crystal; system; functional; remark; valence band maximum relative to the vacuum above (at K) [eV]; share of the valence band maximum on layer 1 from the bottom [%]; share of the valence band maximum on layer 2 from the bottom [%]; share of the valence band maximum on layer 3 from the bottom [%]; share of the valence band maximum on layer 4 from the bottom [%]; conduction band minimum relative to the vacuum above (at 0.56 of the way from Γ to K) [eV]
a 4-layer stack of WSe2 in AbA CaC AbA BcB stacking; sites lettered from the bottom, anions in capitals; rev-vdW-DF2 with spin-orbit coupling; not checked against measurements; -5.085; 0.00; 0.00; 1; 99; -4.174